| formula | space group | method | number of 4p electrons per gallium atom in filled states | centroid of the occupied Ga 4p PDOS (E_F = 0) [eV] |
|---|---|---|---|---|
| Sc2ZnGa3 | Fmmm | r²SCAN | 2.6 | -3.25 |